Calculated properties

| Compound | Method | Result |
|---|---|---|
| substitutional Sb at Ge site 5, coordinated by 7 Ti, on the amorphous side of the Ti0.62(Si,Ge)0.38/Si0.5Ge0.5 interface (sample 2) | PET-MAD (a learned potential, unrelaxed) | segregation energy relative to the bulk -1.37 eV |
| S for Ge in plane 3 (site 5, with 2 Ge and 2 Si as neighbours) at a contact of amorphous Ti0.50(Si,Ge)0.50 on Si0.5Ge0.5, wide sample 7 | PET-MAD (a learned potential, unrelaxed) | segregation energy relative to the bulk -0.629 eV |
| Ga-for-Ge substitution at plane 3, site 5 (2 Ge + 2 Si coordination) in wide sample 7 of the a-Ti0.50(Si,Ge)0.50-on-Si0.5Ge0.5 contact | r²SCAN (our DFT code, on VASP's structure) | segregation energy relative to the bulk -0.215 eV; ΦBn shift 0.196 eV |
| S substituting for Ge in atomic layer 1 of the interface between amorphous Ti0.50Ge0.50 and Ge (site 4, coordinated by 2 Ti and 3 Ge, sample 3) | PET-MAD (a learned potential, unrelaxed) | segregation energy relative to the bulk -1.61 eV |
| antimony incorporated in the film on the silicon site surrounded by 3 titanium and 2 silicon atoms (site 2) in sample 3 of silicon contacted with amorphous Ti0.33Si0.67 | PET-MAD (a learned potential, unrelaxed) | segregation energy relative to the bulk -0.937 eV |
| Ga for Si in the film (site 13, with 7 Ti and 1 Si as neighbours) at a contact of amorphous Ti0.50Si0.50 on Si, sample 15 | PET-MAD (a learned potential, unrelaxed) | segregation energy relative to the bulk 0.00886 eV |
| boron incorporated in the film on the germanium site surrounded by 5 titanium and 2 germanium atoms (site 9) in sample 1 of germanium contacted with amorphous Ti0.50Ge0.50 | PET-MAD (a learned potential, unrelaxed) | segregation energy relative to the bulk 0.306 eV |
| Se_Ge on the film side of the a-Ti0.50(Si,Ge)0.50/Si0.5Ge0.5 contact (sample 23, site 3, neighbors: 2 Ti + 2 Ge + 1 Si) | PET-MAD (a learned potential, unrelaxed) | segregation energy relative to the bulk -1.78 eV |